Computed values

Within hybrid DFT (HSE06), RhNiCuSn (F4̄3m, #216) (remark: without LO-TO splitting) is found to have a highest phonon wavenumber at q = 0 (without LO–TO splitting) of 215 cm^-1.